Calculated properties

When the (10-14) surface of ZrTiN2 (R-3m) is calculated with DFT-r2SCAN, the r2SCAN E_ads(H2O, molecular) is -0.71 eV. When a (0001) slab of SnTaS2 (P6_3/mmc) is calculated with DFT-r2SCAN, the r2SCAN E_ads(H2O, molecular) is -0.07 eV. We ran DFT-r2SCAN on a (101) slab of L10 CoPt and found that its r2SCAN E_ads(H2O, molecular) is -0.56 eV. When a (011) slab of Sc6CoRu5 (Immm) is calculated with DFT-r2SCAN, the r2SCAN E_ads(H2O, molecular) is -1.02 eV. When the (10-12) surface of La3Te2S (P-3m1) is calculated with DFT-r2SCAN, the r2SCAN E_ads(H2O, molecular) is -0.70 eV.